rev-vdW-DF2 gives the reaction Ir(CH2CH)(acac)* → Ir(acac)* + CH2CH* on Ir(100) (acac: acetylacetonate) a stretched Ir-C bond length in the TS geometry (bond breaking) of 2.45 Å, an imaginary frequency of the transition state (magnitude, rigid slab) of 230 cm^-1, a Q_ads^TS (Bader, net) of -0.08 e and a ZPE correction to Ea,fwd of -0.06 eV.